Compound, Space group, System, Method, Remark, Formation energy E_f [eV]
TaNb5As2P4, "P1, triclinic", "neutral Va_Ta, 48-atom simulation cell, with respect to the elemental phases", LDA, doubtful: it includes the strain energy of another functional's geometry, 4.8